Calculated properties

Formula & Symmetry & System & Functional & Result \\
\hline
TiNbCN & Pmm2 & - & AM05 & density of states N(E) averaged over approximately E$_{F}$ ± 0.2 eV 0.759 states/eV per atom; average v$_{F}$ 2.582 10⁵ m/s \\
Ba$_{2}$CuO$_{4}$ & I4/mmm & fixed Ba$_{2}$AgO$_{4}$ cell & PBEsol & density of states N(E) averaged over approximately E$_{F}$ ± 0.2 eV 0.800 states/eV per atom \\
ScPt$_{2}$Ga & P4/mmm & - & SCAN & density of states N(E) averaged over approximately E$_{F}$ ± 0.2 eV 0.293 states/eV per atom; average v$_{F}$ 8.135 10⁵ m/s \\
Hf2CoPtGe2 & P3m1 & - & HISS+SOC & density of states N(E) averaged over approximately E$_{F}$ ± 0.2 eV 0.312 states/eV per atom \\